Calculated properties

1. trigonal Hf1 S2 Sn1 Te2 (P-3m1), substitutional I impurity at the S site, sublattice concentration 1/8: HSE06+D3(BJ) (remark: doubtful: it includes the strain energy of another functional's geometry) substitution energy 0.7 eV
2. trigonal Hf1 N6 Nb1 Zr4 (P3m1), substitutional S impurity at the N site (site 5 of 6), sublattice concentration 1/18: r2SCAN+D3(BJ) substitution energy 1.7 eV
3. tetragonal Ge1 Si1 Ti2 V2 (P4mm), substitutional Nb impurity at the vanadium site, sublattice concentration 1/8: r2SCAN meta-GGA substitution energy 0.4 eV
4. hexagonal Al1 Nb1 Ni2 (P63/mmc), substitutional Zn impurity at the Al site, sublattice concentration 1/8: DFT-LDA (remark: doubtful: it includes the strain energy of another functional's geometry) substitution energy 0.9 eV
5. cubic Al2 C1 Ta3 (P4132), substitutional Sn impurity at the Al site, sublattice concentration 1/8: N12 (remark: doubtful) substitution energy 1.1 eV
6. NiAl2O4 (I41/amd), Li substituting for Al, 1 in 8: r2SCAN meta-GGA (remark: doubtful: it includes the strain energy of another functional's geometry) substitution energy 2.8 eV
7. orthorhombic Pb3 S4 Sr1 (Cmmm), substitutional Sb impurity at the S site (next to 5 Pb and 1 Sr), sublattice concentration 1/16: HSE06 hybrid DFT (remark: doubtful: it includes the strain energy of another functional's geometry) substitution energy 2.6 eV
8. trigonal C6 Nb3 Si2 W1 (P3m1), substitutional Ta impurity at the Nb site (site 1 of 3), sublattice concentration 1/9: HSE06 hybrid DFT (remark: doubtful: it includes the strain energy of another functional's geometry) substitution energy -0.2 eV
9. rhombohedral Cd4 Hg2 S1 Se5 (R3), substitutional As impurity at the Hg site (site 1 of 2), sublattice concentration 1/4: r2SCAN meta-GGA (remark: doubtful) substitution energy 2.2 eV
10. trigonal Pt2 Se3 Te3 Ti1 (P3m1), substitutional Br impurity at the Te site (site 3 of 3), sublattice concentration 1/12: r2SCAN+D3(BJ) substitution energy 0.1 eV
11. PdTe2 (Pnma), Br substituting for Te (site 2 of 2), 1 in 16: HSE06 hybrid DFT (remark: doubtful: it includes the strain energy of another functional's geometry) substitution energy 0.4 eV
12. triclinic As2 Ga1 In2 Sb1 (P1), substitutional Sn impurity at the Ga site (next to 3 As and 1 Sb), sublattice concentration 1/6: HSE06 hybrid DFT substitution energy 1.0 eV
13. Sc4As3Te (Cmmm), Mo substituting for Sc (next to 5 As and 1 Te), 1 in 16: DFT (PBEsol) substitution energy 3.7 eV
14. CuInS2 (R3m), Cl substituting for S (next to 1 Cu and 3 In), 1 in 14: HSE06 hybrid DFT (remark: doubtful: it includes the strain energy of another functional's geometry) substitution energy 1.1 eV
15. tetragonal B2 V3 (P4/mbm), substitutional Pb impurity at the vanadium site (6-fold site), sublattice concentration 1/18: r2SCAN meta-GGA substitution energy 7.1 eV
16. LaPt6Ga4 (P-6m2), Li substituting for Ga (9-fold site), 1 in 12: MACE-MPA-0 (machine-learned potential) substitution energy 0.5 eV